First-principles data

Compound; Space group; System; Method; Remark; Result
Ag4SbBi; F-43m; -; HSE06 hybrid DFT; -; frequency of the lowest Γ-point optical mode (negative values denote imaginary frequencies) 17.69 1/cm
In5BAs4Sb2; P3m1; -; DFT (PBEsol); -; frequency of the lowest Γ-point optical mode (negative values denote imaginary frequencies) 24.22 1/cm
CsK2TlCl4; P2/m; -; PET-OMat-S (machine-learned potential); -; frequency of the lowest Γ-point optical mode (negative values denote imaginary frequencies) 26.08 1/cm
BaCoRh4P2; Immm; -; PET-OMat-S (machine-learned potential); -; frequency of the lowest Γ-point optical mode (negative values denote imaginary frequencies) 68.73 1/cm
Zn2Si2P3Bi; C2; -; DFT (PBEsol); -; frequency of the lowest Γ-point optical mode (negative values denote imaginary frequencies) 68.67 1/cm
TlRbK2Cl4; P2/m; -; DFT (PBEsol); -; "frequency of the lowest Γ-point optical mode (negative values denote imaginary frequencies) 37.40 1/cm; one-third of the trace of the high-frequency dielectric tensor 2.816; strong optical absorption onset E_onset at 10 μm⁻¹ 4.488 eV; 589 nm reflectivity 8.724 %; refractive index at 589 nm 1.838; imaginary refractive index (589 nm) 0.000"
Ag3CuRu2; Amm2; -; SevenNet-l3i5 (machine-learned potential); -; frequency of the lowest Γ-point optical mode (negative values denote imaginary frequencies) 35.70 1/cm
Cd4MnSe4Te; I-4; -; PET-OMat-S (machine-learned potential); -; frequency of the lowest Γ-point optical mode (negative values denote imaginary frequencies) 41.54 1/cm
Cd7Cu; Fmmm; -; r2SCAN meta-GGA; doubtful: it relaxed to a cell whose proportions differ from the given one's by over 8%; frequency of the lowest Γ-point optical mode (negative values denote imaginary frequencies) 33.81 1/cm
MnFeRhGe; F-43m; -; DFT (PBEsol); -; frequency of the lowest Γ-point optical mode (negative values denote imaginary frequencies) 207.3 1/cm
LaGa2; P6/mmm; +2% uniaxial strain along [1-100]; DFT (PBEsol); -; frequency of the lowest Γ-point optical mode (negative values denote imaginary frequencies) 54.10 1/cm
Ba2PdNiSb2; P-6m2; -; DFT (PBEsol); -; frequency of the lowest Γ-point optical mode (negative values denote imaginary frequencies) 49.71 1/cm
Ag2PdF3Br; Amm2; -; DFT (PBEsol); -; frequency of the lowest Γ-point optical mode (negative values denote imaginary frequencies) -30.29 1/cm
NbAu6Zn; P4/mmm; -; HSE06 hybrid DFT; -; frequency of the lowest Γ-point optical mode (negative values denote imaginary frequencies) -32.77 1/cm
Ca2Pd3Ga; R-3m; -; SevenNet-l3i5 (machine-learned potential); -; frequency of the lowest Γ-point optical mode (negative values denote imaginary frequencies) 58.78 1/cm
Lu2IrCo; P4/mmm; -; PET-OMat-S (machine-learned potential); -; frequency of the lowest Γ-point optical mode (negative values denote imaginary frequencies) 80.26 1/cm
CBrN; I4mm; at 4 GPa; optB88-vdW; -; frequency of the lowest Γ-point optical mode (negative values denote imaginary frequencies) 186.4 1/cm
Zn2AlNS2; Cmc21; -; SevenNet-0+D3(BJ) (machine-learned potential); -; frequency of the lowest Γ-point optical mode (negative values denote imaginary frequencies) 75.75 1/cm
MoCo3Si4; R3; -; GFN1-xTB (tight binding); -; frequency of the lowest Γ-point optical mode (negative values denote imaginary frequencies) 81.52 1/cm
Pb4Bi2O; I4/mmm; -; MACE-MPA-0 (machine-learned potential); -; frequency of the lowest Γ-point optical mode (negative values denote imaginary frequencies) -141.4 1/cm
Fe5Pt4Ni4; I4/m; -; EAM (force field); -; frequency of the lowest Γ-point optical mode (negative values denote imaginary frequencies) 53.29 1/cm
La6As2SbBi3; C2/m; -; PET-MAD-S 1.6 (machine-learned potential); -; frequency of the lowest Γ-point optical mode (negative values denote imaginary frequencies) 45.95 1/cm
Ga2Hf2O7; C2/m; -; DFT (PBEsol); -; "frequency of the lowest Γ-point optical mode (negative values denote imaginary frequencies) -84.60 1/cm; one-third of the trace of the high-frequency dielectric tensor 4.433; n_avg (long-wavelength limit, mean over directions) 2.105"
PbHgSi2P4; I-4; -; PET-OMat-S (machine-learned potential); doubtful: it relaxed to a cell whose proportions differ from the given one's by over 8%; frequency of the lowest Γ-point optical mode (negative values denote imaginary frequencies) 43.42 1/cm